Calculated properties

| Crystal | System | Method | Remark | Electronic energy change on forming the reactant complex from the isolated reactants [kJ/mol] | Electronic energy of the transition state relative to the separated reactants (2 Si-O bonds form, Si-Si breaks, O-O breaks and 3 H transfers) [kJ/mol] | E_elec(PC) rel. to isolated reactants [kJ/mol] |
|---|---|---|---|---|---|---|
| Si-Si oxidation in the SiH(OH)2-SiH3 silicon cluster model by H2SO5(aq) | +3 explicit H2O, [preassociated etchant] = 1 M, one-step oxidation | ωB97M-V/SMD//B3LYP-D4 | this method missed its lab check | -41.9 | 29.6 | -608.0 |